Computed values

gallium mononitride, missing Ga atom paired with an interstitial H atom (v_Ga–H_i), charge -1, spin 1/2, about C1 symmetry, nucleus: Ga with 4 N at 1.93 to 1.96 Å, 1.93 Å from the atom with the most spin
functional: DD-PBE0 on HSE06 geometries
remark: the isotropic part lacks core polarization
A_iso(⁶⁹Ga): -94.8 MHz
⁶⁹Ga anisotropic hyperfine parameter b (A∥ = a + 2b): 0.88 MHz